When the (10-10) facet of intermetallic Hf2Fe3Sn (No. 194) (13.1 Å slab) is calculated with DFT-HSE06 (remark: doubtful), the electron work function is 3.9 eV.
We ran DFT-r2SCAN on the Ti_i^0 defect in intermetallic ScHf2Zr4Ti (No. 123) (32-atom host supercell) and found that its largest atomic shift in the host crystal is 0.481 Å.
We ran r²SCAN+rVV10 on the La_Al^0 defect (next to 12 Al, 1 La and 1 Rh) in intermetallic LaRhAl11 (No. 2) (26-atom host supercell) and found that its DOS within ~0.4 eV of E_F is 0.399 states/eV per atom.
When the (100) facet of intermetallic FePt2Ni8 (No. 12) (12.3 Å slab) is calculated with DFT-PBEsol, the magnetic moment per atom is 0.8 Bohr magnetons per atom.
When a freestanding sheet of zinc tetracyanoborate is calculated with DFT-r2SCAN, the calculated largest E_g near the Fermi energy is 5.667 eV and the calculated energy of the lowest unoccupied state relative to the highest occupied state is 5.667 eV.
We ran DFT-PBEsol on the C_N defect in Mn2PdN (manganese palladium nitride) (No. 12) (1-in-8 replacement) and found that its unit-cell edge length a is 4.848 Å, its lattice parameter b is 2.803 Å, its unit-cell edge length c is 6.673 Å, its avg. dopant–NN distance (6 neighbors) is 1.955 Å and its volume change per atom is -0.074 %.
We ran DFT-r2SCAN on intermetallic Mo8Rh4AlNi3 (No. 139) and found that its enthalpy of formation is -0.1 eV per atom.
When Al substituting for In in Ti4AuInC2 (P-6m2) (1 in 4) is calculated with r²SCAN+SOC, the ΔE_sub is 0.0 eV.
We ran DFT-PBEsol on a thin film exposing the (100) face of TaRuRhGe (tantalum ruthenium rhodium germanide) (thickness of about 8 Å, with substitution of the outermost Rh by Co) and found that its electron work function is 4.6 eV.
We ran DFT-PBEsol on the (110) facet of intermetallic TiW4 (No. 87) (5.0 Å slab) and found that its electron work function is 4.2 eV.
We ran SevenNet-0 (machine-learned potential) on Mo5Al (C2/m) and found that its V/N is 16 Å³ per atom.
When the (010) surface of SrCuInS3 (P21/m) (7.8 Å film) is calculated with PBEsol+U (remark: doubtful: it includes the strain energy of another functional's geometry), the specific surface energy is 0.5 J m⁻².
When a thin film exposing the (110) face of yttrium disilicide (approximately 8 Å thick) is calculated with DFT (LDA), the electron work function is 4.0 eV.
When CuO (Fm-3m) is calculated with DFT-PBEsol, the unit-cell edge length a is 4.178 Å, the volumetric mass density is 7.246 g/cm³, the average nearest-neighbor distance is 2.089 Å and the average distance d_avg from Cu to the 6 nearest atoms is 2.089 Å. When CuO (tenorite, C2/c) is measured, the density is 6.4 g/cm³.
We ran HSE06+D3 on a freestanding sheet of HfZrSnS6 (hafnium zirconium tin sulfide) (No. 146) (layer number N = 1) and found that its average nearest-neighbor distance is 2.549 Å, its thickness excluding van der Waals radii is 2.897 Å and its unit-cell edge length a is 6.326 Å.
We ran DFT-PBEsol on the (001) facet of NbPtSi (niobium platinum silicide) (No. 62) (14.7 Å slab) and found that its specific surface energy is 2.5 J m⁻².